TiSn3S7Se in R3m, No. 160 by HSE03 => calculated maximum gap around the Fermi energy 1.026 eV, calculated HOMO-LUMO energy gap ΔEHL 1.026 eV
Li2TaO3 in C2/m, No. 12 by SevenNet-0 (machine-learned potential) => Hill shear modulus 44.46 GPa, Hill Young's modulus EH 115.3 GPa, Voigt-Reuss-Hill Poisson ratio ν_VRH 0.297, isotropic aggregate VP 4.741 km/s, polycrystalline shear wave velocity 2.548 km/s, Debye temperature from elastic constants 395.6 K
HgSnS in P3m1 by HSE06 => calculated minimum vertical band gap 1.103 eV, hole effective mass mh* harmonically averaged over directions 0.425 mₑ
Ca3BSbO3 in P63/mmc, No. 194, Ge substituting for B (Ge_B), 1 of 6 replaced by r2SCAN => substitution energy 4.23 eV
YCo2Si2 in I4/mmm, No. 139, (100) facet, 3.8-Å-thick slab by vdW-DF3-opt2 => DOS near EF (about ±0.2 eV) 0.951 states/eV per atom
Mn3Ge2 in R-3m, No. 166, (10-11) facet, 4.2-Å-thick slab by r2SCAN (remark: doubtful) => work function φ 4.25 eV
CaLa4Ag5 in P4/mmm by PET-MAD-S 1.6 (machine-learned potential) => elastic modulus C44 15.98 GPa, Voigt-Reuss-Hill Poisson ratio ν_VRH 0.398
Cu2HfP2 in P-3m1, Ta substituting for Hf, 1 in 6 by AM05 (remark: doubtful: it includes the strain energy of another functional's geometry) => substitution energy 1.92 eV